Calculated properties

bare (0001) surface of α-Al<sub>2</sub>O<sub>3</sub>, surface Al atom (bonded to 5 O; 1.2 Å below the adsorbate-free surface's top heavy atom) beside reacted SiI4 (split into I3Si (on Al and O) and I (on Al)), 0.73 nm⁻² coverage by HSE06 ΔSCF on r2SCAN+rVV10 geometries (remark: its lab check passed, but had no case like this; its calibration, in a metal, may not carry over; other products may be lower) -> Al 2p3/2 BE (vs. E<sub>vac</sub> of the adsorbate-free surface, one-point calibration to experiment) 78.42 eV